Computed values

Zr in place of one Mo atom 2.1 Å below the Mo(110) surface; BEEF-vdW on rescaled rev-vdW-DF2 geometries (remark: the same calculation in rev-vdW-DF2 missed its lab check on pure metals); ΔE_sub (Zr from Zr(s), Mo to Mo(s)): -0.16 eV; segregation energy relative to the equivalent site 4.4 Å below the surface (negative if this site is favored): 0.07 eV
Ge substituting for one Ru atom at a depth of 2.1 Å in Al/Ru-terminated RuAl(110); r2SCAN+rVV10 on rescaled rev-vdW-DF2 geometries (remark: the same calculation in rev-vdW-DF2 missed its lab check on pure metals; the slab may have a lower magnetic state); ΔE_sub (Ge from Ge(s), Ru to Ru(s)): 0.51 eV; segregation energy relative to the equivalent site 4.2 Å below the surface (negative if this site is favored): -0.44 eV
P_Ir defect 3.8 Å below the Ir(100) surface; BEEF-vdW on rescaled rev-vdW-DF2 geometries (remark: the same calculation in rev-vdW-DF2 missed its lab check on pure metals; the real surface reconstructs, unlike this one); substitution energy E_sub with PH3 gas minus 3/2 H2 as the P reservoir and solid Ir as the Ir reservoir: 1.22 eV
Mo_Ru defect 2.1 Å below the Ru(0001) surface; r2SCAN+rVV10 on rescaled rev-vdW-DF2 geometries (remark: the same calculation in rev-vdW-DF2 missed its lab check on pure metals); ΔE_sub (Mo from Mo(s), Ru to Ru(s)): -0.62 eV; segregation energy relative to the equivalent site 4.2 Å below the surface (negative if this site is favored): -0.42 eV
Si-terminated CoSi2(111) surface with one Si atom at 6.1 Å depth replaced by S; rev-vdW-DF2 (remark: this method missed its lab check on pure metals; the thin clean slab is slightly more stable with its upper planes slid); ΔE for host + H2S(g) → host with S replacing one Si + H2(g) + Si(s): 0.78 eV
Co/Si-terminated CoSi(100) slab with Hf substituted for one of its top-layer Si atoms; RPBE on rescaled rev-vdW-DF2 geometries (remark: the same calculation in rev-vdW-DF2 missed its lab check on pure metals; the clean slab may be magnetic); ΔE_sub (Hf from Hf(s), Si to Si(s)): 0.23 eV
Y substituting for W in amorphous W2N, average over sites; RPBE on r2SCAN geometries (remark: not checked against measurements; a learned potential made the glass); substitutional formation energy referenced to bulk Y and bulk W: 0.76 eV
Ir substituting for one Ni atom at a depth of 2.1 Å in Al/Ni-terminated NiAl(110); r2SCAN+rVV10 on rescaled rev-vdW-DF2 geometries (remark: the same calculation in rev-vdW-DF2 missed its lab check on pure metals); energy to replace one nickel atom with iridium, using solid iridium and ferromagnetic solid nickel as reservoirs: -0.55 eV; segregation energy relative to the equivalent site 4.2 Å below the surface (negative if this site is favored): -0.01 eV
single Cu-for-Si substitution in the terminating Si plane of ZrSi2(021), axes c < a < b; BEEF-vdW on rescaled rev-vdW-DF2 geometries (remark: the same calculation in rev-vdW-DF2 missed its lab check on pure metals); ΔE_sub (Cu from Cu(s), Si to Si(s)): 0.91 eV
Br in place of one Ta atom 3.3 Å below the N-terminated ε-TaN(10-11) surface; rev-vdW-DF2 (remark: this method missed its lab check on pure metals); Br_Ta defect formation energy with chemical potentials fixed by gas-phase HBr minus ½ H2 for Br and the elemental solid for Ta: 6.71 eV
single N-for-Mo substitution 1.2 Å deep in the Si-terminated (10-11) slab of hexagonal MoSi2, off-site relaxation of N; rev-vdW-DF2 (remark: this method missed its lab check on pure metals); substitution energy E_sub with NH3 gas minus 3/2 H2 as the N reservoir and solid Mo as the Mo reservoir: 1.65 eV; segregation energy relative to the equivalent site 4.6 Å below the surface (negative if this site is favored): -2.60 eV
Al-terminated Al3Ta(110) surface with one Al atom at 5.3 Å depth replaced by In; r2SCAN+rVV10 on rescaled rev-vdW-DF2 geometries (remark: the same calculation in rev-vdW-DF2 missed its lab check on pure metals); substitution energy E_sub with InH3 gas minus 3/2 H2 as the In reservoir and solid Al as the Al reservoir: -0.98 eV
O_Cu defect 1.8 Å below the Cu(100) surface, off-site relaxation of O; rev-vdW-DF2 (remark: this method missed its lab check on pure metals; metastable, as the impurity lies over 1 eV lower away from the site); ΔE for host + H2O(g) → host with O replacing one Cu + H2(g) + Cu(s): 2.50 eV; segregation energy relative to the equivalent site 5.4 Å below the surface (negative if this site is favored): -0.05 eV
As_Ti defect 4.5 Å below the Ti(0001) surface; RPBE on rescaled rev-vdW-DF2 geometries (remark: the same calculation in rev-vdW-DF2 missed its lab check on pure metals; magnetic, but relaxed without spin); substitution energy E_sub with AsH3 gas minus 3/2 H2 as the As reservoir and solid Ti as the Ti reservoir: -1.96 eV
single S-for-Al substitution in the terminating Al plane of Al3Ti(110); r2SCAN+rVV10 on rescaled rev-vdW-DF2 geometries (remark: the same calculation in rev-vdW-DF2 missed its lab check on pure metals); ΔE for host + H2S(g) → host with S replacing one Al + H2(g) + Al(s): -1.09 eV
As in place of one Si atom in the top plane of the Si/Ti-terminated TiSi(210) surface, axes b < c < a; r2SCAN+rVV10 on rescaled rev-vdW-DF2 geometries (remark: the same calculation in rev-vdW-DF2 missed its lab check on pure metals); substitution energy E_sub with AsH3 gas minus 3/2 H2 as the As reservoir and solid Si as the Si reservoir: -1.76 eV; segregation energy relative to the equivalent site 5.0 Å below the surface (negative if this site is favored): -1.33 eV
S in place of one Rh atom in the top plane of the Rh(110) surface; r2SCAN+rVV10 on rescaled rev-vdW-DF2 geometries (remark: the same calculation in rev-vdW-DF2 missed its lab check on pure metals); ΔE for host + H2S(g) → host with S replacing one Rh + H2(g) + Rh(s): -1.68 eV; segregation energy relative to the equivalent site 5.2 Å below the surface (negative if this site is favored): -2.62 eV
single Zn-for-Si substitution in the terminating Si plane of NiSi2(111); RPBE on rescaled rev-vdW-DF2 geometries (remark: the same calculation in rev-vdW-DF2 missed its lab check on pure metals); ΔE_sub (Zn from Zn(s), Si to Si(s)): -0.05 eV; segregation energy relative to the equivalent site 4.6 Å below the surface (negative if this site is favored): 0.20 eV
Cl replacing one Si atom at a depth of 3.5 Å in Ni-terminated δ-Ni2Si(100), lattice parameters b < a < c; RPBE on rescaled rev-vdW-DF2 geometries (remark: the same calculation in rev-vdW-DF2 missed its lab check on pure metals; the clean slab may be magnetic; metastable, as a structure with a displaced host atom lies lower); Cl_Si defect formation energy with chemical potentials fixed by gas-phase HCl minus ½ H2 for Cl and the elemental solid for Si: 4.52 eV
I in place of one Ta atom in the top plane of the Ta(110) surface, I relaxes off the site; RPBE on rescaled rev-vdW-DF2 geometries (remark: the same calculation in rev-vdW-DF2 missed its lab check on pure metals); I_Ta defect formation energy with chemical potentials fixed by gas-phase HI minus ½ H2 for I and the elemental solid for Ta: -1.19 eV; segregation energy relative to the equivalent site 4.6 Å below the surface (negative if this site is favored): -3.62 eV
Pt substituting for one Co atom at a depth of 2.1 Å in Al/Co-terminated CoAl(110); BEEF-vdW on rescaled rev-vdW-DF2 geometries (remark: the same calculation in rev-vdW-DF2 missed its lab check on pure metals); energy to replace one cobalt atom with platinum, using solid platinum and ferromagnetic solid cobalt as reservoirs: -0.71 eV; segregation energy relative to the equivalent site 4.1 Å below the surface (negative if this site is favored): -0.24 eV
Si on Ta's site in amorphous Ta4N5, mean over sites; RPBE on r2SCAN geometries (remark: not checked against measurements; a learned potential made the glass); substitutional formation energy referenced to bulk Si and bulk Ta: 1.07 eV
Zn_W defect 4.6 Å below the W(100) surface; RPBE on rescaled rev-vdW-DF2 geometries (remark: the same calculation in rev-vdW-DF2 missed its lab check on pure metals); ΔE_sub (Zn from Zn(s), W to W(s)): 1.45 eV
Si substituting for Ru in amorphous Ru70Ta30, average over sites; RPBE on r2SCAN geometries (remark: not checked against measurements; a learned potential made the glass); substitutional formation energy referenced to bulk Si and bulk Ru: -1.15 eV
single O-for-Si substitution in the terminating Si plane of NbSi2(10-12), off-site relaxation of O; BEEF-vdW on rescaled rev-vdW-DF2 geometries (remark: the same calculation in rev-vdW-DF2 missed its lab check on pure metals); ΔE for host + H2O(g) → host with O replacing one Si + H2(g) + Si(s): -0.40 eV; segregation energy relative to the equivalent site 4.1 Å below the surface (negative if this site is favored): -3.26 eV
(100) face of palladium with one molybdenum atom incorporated substitutionally in its first atomic layer; BEEF-vdW on rescaled rev-vdW-DF2 geometries (remark: the same calculation in rev-vdW-DF2 missed its lab check on pure metals); ΔE_sub (Mo from Mo(s), Pd to Pd(s)): -0.07 eV; segregation energy relative to the equivalent site 3.9 Å below the surface (negative if this site is favored): 1.00 eV
Sb substituting for one Ti atom at a depth of 1.0 Å in Si-terminated C54 TiSi2(111), a < b < c setting, Sb relaxes off-site; BEEF-vdW on rescaled rev-vdW-DF2 geometries (remark: the same calculation in rev-vdW-DF2 missed its lab check on pure metals; the clean surface is partly reconstructed); substitution energy E_sub with SbH3 gas minus 3/2 H2 as the Sb reservoir and solid Ti as the Ti reservoir: 0.70 eV; segregation energy relative to the equivalent site 4.7 Å below the surface (negative if this site is favored): -3.12 eV
Ag in place of one Sc atom 2.6 Å below the Al/Sc-terminated Al3Sc(111) surface; rev-vdW-DF2 (remark: this method missed its lab check on pure metals); ΔE_sub (Ag from Ag(s), Sc to Sc(s)): 2.09 eV; segregation energy relative to the equivalent site 4.9 Å below the surface (negative if this site is favored): -0.62 eV
Sc-terminated ScSi(010) with one Si atom 5.4 Å below the surface replaced by N, axes c < a < b, N relaxes off the site; r2SCAN+rVV10 on rescaled rev-vdW-DF2 geometries (remark: the same calculation in rev-vdW-DF2 missed its lab check on pure metals); substitution energy E_sub with NH3 gas minus 3/2 H2 as the N reservoir and solid Si as the Si reservoir: 1.77 eV
Ta in place of one Ir atom 2.3 Å below the Al/Ir-terminated IrAl(110) surface; RPBE on rescaled rev-vdW-DF2 geometries (remark: the same calculation in rev-vdW-DF2 missed its lab check on pure metals); ΔE_sub (Ta from Ta(s), Ir to Ir(s)): 1.54 eV; segregation energy relative to the equivalent site 4.4 Å below the surface (negative if this site is favored): -1.29 eV
Al-terminated (001) surface of θ-CuAl2 with one first-layer Al atom replaced by Ni; RPBE on rescaled rev-vdW-DF2 geometries (remark: the same calculation in rev-vdW-DF2 missed its lab check on pure metals); formation energy of substitutional Ni with respect to elemental solid Al and ferromagnetic bulk Ni: -0.14 eV; segregation energy relative to the equivalent site 4.7 Å below the surface (negative if this site is favored): -0.07 eV
one silver atom incorporated on the nickel sublattice of NiSi at 0.5 Å below the Ni/Si-terminated (111) face, lattice parameters b < a < c; RPBE on rescaled rev-vdW-DF2 geometries (remark: the same calculation in rev-vdW-DF2 missed its lab check on pure metals); energy to replace one nickel atom with silver, using solid silver and ferromagnetic solid nickel as reservoirs: 0.97 eV; segregation energy relative to the equivalent site 4.0 Å below the surface (negative if this site is favored): -1.37 eV